{"compound": "orthorhombic MgFe2O3", "space_group": "Immm", "method": "PBEsol+SOC", "density of states within about 0.4 eV of the Fermi energy [states/eV per atom]": 0.457, "maximum site-projected spin moment [μ_B]": 3.571, "largest single-atom μ_orb (magnitude) [μ_B]": 0.066}
{"compound": "CaLa2CSn", "space_group": "P4/mmm", "method": "vdW-DF-C09", "density of states within about 0.4 eV of the Fermi energy [states/eV per atom]": 0.333}
{"compound": "trigonal TiV5Al2C4", "space_group": "P3m1", "method": "DFT (PBEsol)", "density of states within about 0.4 eV of the Fermi energy [states/eV per atom]": 0.447, "isotropic shear modulus μ (Hill approximation) [GPa]": 157.0, "Young's modulus (Voigt–Reuss–Hill average) [GPa]": 374.5, "elastic stiffness c11 [GPa]": 416.6, "elastic stiffness c12 [GPa]": 85.83, "elastic stiffness c13 [GPa]": 115.5}
{"compound": "hexagonal ZrVB4", "space_group": "P6/mmm", "system": "1/1 superlattice", "method": "SCAN", "density of states within about 0.4 eV of the Fermi energy [states/eV per atom]": 0.312}
{"compound": "tetragonal Y6Pd2LiAg3", "space_group": "I4mm", "method": "BLYP", "density of states within about 0.4 eV of the Fermi energy [states/eV per atom]": 0.807}
{"compound": "monoclinic Ca2Cu2Ga", "space_group": "C2/m", "method": "r2SCAN meta-GGA", "density of states within about 0.4 eV of the Fermi energy [states/eV per atom]": 0.473}
{"compound": "monoclinic BaSr2Ca3Mg6", "space_group": "C2/m", "method": "HSE06 hybrid DFT", "density of states within about 0.4 eV of the Fermi energy [states/eV per atom]": 0.743, "maximum phonon frequency at Γ (simulation cell) [1/cm]": 181.5, "energy relative to the composition-weighted average of BaCaMg2 and SrCaMg2 in their P4/mmm forms [meV/atom]": 1.877}
{"compound": "Mn6SSe2Te3", "space_group": "Pm", "method": "BEEF-vdW", "remark": "not the ground state", "density of states within about 0.4 eV of the Fermi energy [states/eV per atom]": 0.495, "DOS spin polarization near E_F [%]": -70.24, "maximum site-projected spin moment [μ_B]": 4.397}
{"compound": "rhombohedral Bi2Sn3P6", "space_group": "R3m", "system": "fixed Bi2Sn3As6 cell", "method": "HSE06 hybrid DFT", "density of states within about 0.4 eV of the Fermi energy [states/eV per atom]": 0.188}
{"compound": "orthorhombic Co4Al2InGe", "space_group": "Pmmm", "method": "HSE06 hybrid DFT", "density of states within about 0.4 eV of the Fermi energy [states/eV per atom]": 0.327, "DOS spin polarization near E_F [%]": -18.38, "maximum site-projected spin moment [μ_B]": 1.355}
{"compound": "IrAl", "space_group": "P4/mmm", "method": "HSE12s", "density of states within about 0.4 eV of the Fermi energy [states/eV per atom]": 0.227}
{"compound": "monoclinic ZnGaSnBi3", "space_group": "C2", "method": "AM05", "density of states within about 0.4 eV of the Fermi energy [states/eV per atom]": 0.199}
{"compound": "monoclinic Sc6AlGaSi4", "space_group": "C2/m", "system": "+1.6% biaxial strain in (001), no Poisson relaxation", "method": "vdW-DF2", "density of states within about 0.4 eV of the Fermi energy [states/eV per atom]": 0.633, "strain energy [meV/atom]": 5.968, "average of the two in-plane principal stresses (tension taken as positive) [GPa]": 3.105}
{"compound": "SrPtGeSi2", "space_group": "Fmm2", "method": "HSE06 hybrid DFT", "density of states within about 0.4 eV of the Fermi energy [states/eV per atom]": 0.261, "maximum phonon frequency at Γ (simulation cell) [1/cm]": 410.1}
{"compound": "RbF2", "space_group": "I4/mmm", "method": "r²SCAN+D3(BJ)-ATM", "remark": "doubtful: the average over energy may be far from the value at the Fermi level itself, and can even change the other way", "density of states within about 0.4 eV of the Fermi energy [states/eV per atom]": 0.864}
{"compound": "tetragonal Ce4Mn4SiGe3", "space_group": "I4mm", "method": "r2SCAN meta-GGA", "density of states within about 0.4 eV of the Fermi energy [states/eV per atom]": 1.756, "energy relative to the composition-weighted average of CeMnSi and CeMnGe in their P4/nmm forms [meV/atom]": 0.698}